First-principles data

Ba3CaSn2 (Ibam), (110) surface, ending in half a plane of Ba over Ba, from the bulk band edges by r2SCAN → conduction band minimum below the vacuum level 1.75 eV
CuC₂N₃(010) surface (Cmcm), top layer N, then 2 C, from the bulk band edges by HSE06 → conduction band minimum below the vacuum level 3.37 eV
Bi₂Ge₂O₇(010) surface (C2/m), top layer Bi, then 2 O, from the bulk band edges by HSE06 → conduction band minimum below the vacuum level 2.92 eV
CaMn₂As₂ (calcium manganese arsenide) (P-3m1), (10-11) facet, top layer Mn, then As, from the bulk band edges by HSE06 → conduction band minimum below the vacuum level 2.64 eV
Fe₂InO₄ (iron indium oxide) (P2/c), (30-1) facet, top layer O (out of InO₂), then Fe, O (out of InO₂), Fe, O, InO (out of InO₂), O, Fe, O, InO (out of InO₂) and O, from the bulk band edges by r2SCAN → conduction band minimum below the vacuum level 4.32 eV
ordered Sr₀.₇₅Ca₀.₂₅O(201) surface (Cmmm), top layer Sr₃CaO₄, then Sr₃CaO₄, from the bulk band edges by r2SCAN → conduction band minimum below the vacuum level 0.22 eV
Ga₄GeSb₂Te(101) surface (I-42m), top layer a half layer of Te, then Ga, from the bulk band edges by HSE06 → conduction band minimum below the vacuum level 4.11 eV
intermetallic BaMg₅Bi₄(0001) surface (P-3m1), top layer a half layer of Mg, then Bi, from the bulk band edges by r2SCAN+rVV10 → conduction band minimum below the vacuum level 3.55 eV
InAl3P4 (P-43m), (210) surface, ending in half a plane of Al over P, Al (out of InAl) and P, from the bulk band edges by HSE06 → conduction band minimum below the vacuum level 3.99 eV
BaAgSeF(100) surface (P4/nmm), top layer BaAgSeF, then BaAgSeF, from the bulk band edges by HSE06 → conduction band minimum below the vacuum level 2.23 eV
Ba₂SnS₄ (barium tin sulfide) (Ama2), (010) facet, top layer a half layer of Ba, then S, from the bulk band edges by r2SCAN+rVV10 → conduction band minimum below the vacuum level 1.67 eV
Sr₃PdIrO₆ (strontium palladium iridium oxide) (C2/c), (111) facet, top layer Sr, then Sr and 2 O, from the bulk band edges by r2SCAN → conduction band minimum below the vacuum level 1.98 eV